DFT results

crystal  space group  theory  result
CrB-type VB  Cmcm  r²SCAN  ρ(300 K) for 8 nm × 8 nm wire from r2SCAN 22.2 uOhm cm
Ba$_3$PtZrSe$_2$S$_4$  Cc  r²SCAN  ΔH$_f$ -1.88 eV/atom